First-principles data

WSe2 with 40% WS2, doped with 10^20.61 cm⁻³ Ta, grown at 1100 °C with anion share 0.6 and 10^0 bar of hydrogen
functional: VASP (PBEsol with hybrid band edges)
remark: hydrogen from H2 or its compound with the anion, whichever gives it the lower chemical potential
log10 of the holes per cm³: 20.61
log10 of the solubility per cm³: 20.75
supersaturation: -0.0938 eV

triclinic Be$_{4}$P$_{6}$N$_{12}$S (No. 1)
functional: HSE06
calculated least direct gap: 4.60 eV

RaRh2Ge2 (I4/mmm)
functional: r²SCAN
volume: 22.5 Å³ per atom

LiDySe2 (R-3m), (10-17) surface
functional: r²SCAN
surface energy: 0.44 J/m²